First-principles data

formula  symmetry  theory  crystallographic density Dx [g/cm3]  ΔE vs. competing phases [meV/atom]  crystal binding energy relative to isolated atoms [eV per atom]
YbSO4  P6422  GGA-PBE  4.73  5  4.95
monoclinic Li7BeB3N6  No. 5  r²SCAN+rVV10  1.84  80  4.66